- CaAuO2 (C2/m): DFT (PBEsol) static dielectric constant ε_0 18.0
- mercury(II) molybdate (C2/c): r2SCAN+D3(BJ) static dielectric constant ε_0 12.2
- Sn2CaSrTe3S (Pm): DFT (PBEsol) (remark: doubtful) static dielectric constant ε_0 28.0
- K2CsP (Fm-3m): DFT (PBEsol) (remark: doubtful) static dielectric constant ε_0 24.8
- SnAgNaMgS4 (I-4), ε_[001] = +1.6%, uniaxial: DFT (PBEsol) static dielectric constant ε_0 8.0
- BaMgOPo (P63mc): r2SCAN meta-GGA static dielectric constant ε_0 10.8
- rock salt magnesium selenide (Fm-3m), ε_[111] = -4.5%, uniaxial: DFT-LDA static dielectric constant ε_0 15.9
- scandium tantalate (I4_1md): DFT (PBEsol) static dielectric constant ε_0 40.7
- SnAlAgS4 (I-4), +1.6% biaxial strain parallel to (001), zero out-of-plane strain: DFT (PBEsol) static dielectric constant ε_0 9.5
- CuRbCs4O2Te (P4/mmm), at the lattice parameters of Cs4RbCuO2Se: r2SCAN meta-GGA (remark: doubtful) static dielectric constant ε_0 8.9
- ScLaS3 (Cmcm): DFT (PBEsol) (remark: doubtful) static dielectric constant ε_0 21.6
- MgBa3O4 (R-3c): DFT (PBEsol) static dielectric constant ε_0 36.4
- Al2PSb (Pmc21), +1.2% uniaxial strain along [001]: r2SCAN+D3(BJ)-ATM (remark: doubtful) static dielectric constant ε_0 10.9
- AlGaSc3N5 (R3m), ε_[0001] = +1.5%, uniaxial: r2SCAN meta-GGA static dielectric constant ε_0 11.6
- Mg2BN2I (C2/c): DFT (PBEsol) static dielectric constant ε_0 9.4
- KHBr2 (I4/mcm): r2SCAN+D3(BJ) static dielectric constant ε_0 7.7
- Sc4Se4TeS (C2/m): r2SCAN meta-GGA (remark: doubtful) static dielectric constant ε_0 22.5
- gallium tantalate (C2/m): r2SCAN meta-GGA static dielectric constant ε_0 13.2
- Au2KCs3AsP (Pm): DFT (PBEsol) (remark: doubtful) static dielectric constant ε_0 14.4
- calcium hafnate (R-3): DFT (PBEsol) static dielectric constant ε_0 13.9
- Cs2PdH6 (Fm-3m): r2SCAN meta-GGA static dielectric constant ε_0 5.5
- Tl2RbKO2 (Cm), -2.4% isotropic strain within the (010) plane: r2SCAN meta-GGA static dielectric constant ε_0 9.5
- AlGaZnSe3Te (P1): DFT (PBEsol) static dielectric constant ε_0 10.7
- RhZnScO4 (Imma), +1.5% isotropic strain within the (100) plane: r2SCAN meta-GGA (remark: doubtful) static dielectric constant ε_0 13.6
- TiSi4C5 (I-4), +1.2% isotropic strain within the (001) plane: DFT (PBEsol) static dielectric constant ε_0 14.4
- Zn2CsRbP2 (P-3m1): DFT (PBEsol) (remark: doubtful) static dielectric constant ε_0 12.8
- AlKRbF5 (Pmmm), [010]–[100] shear strain: +4.5%: r2SCAN+D3(BJ) static dielectric constant ε_0 5.0
- Ga2S2Te (Cc): r2SCAN+D3(BJ) static dielectric constant ε_0 10.3
- TlMgLiO3 (Imm2): DFT (PBEsol) static dielectric constant ε_0 18.7
- PbSbO2Cl (Cmcm): r2SCAN meta-GGA static dielectric constant ε_0 27.0
- Hf3PbO8 (Immm), -3% biaxial strain in the (001) plane, other dimensions held: DFT (PBEsol) static dielectric constant ε_0 24.6
- lanthanum orthoantimonate (I4_1/a): r2SCAN+D3(BJ) static dielectric constant ε_0 18.6